Simulation summary

Calculations on tetragonal CsKMgSe$_{2}$ [#115] with DFT (r2SCAN) yield an elastic constant C33 of 47.81 GPa, an elastic constant C44 of 6.38 GPa, a Poisson's ratio (Hill average) of 0.350, a longitudinal speed of sound in a polycrystal of 3.304 km/s, a transverse speed of sound in a polycrystal of 1.587 km/s and an elastic Debye temperature of 163.5 K.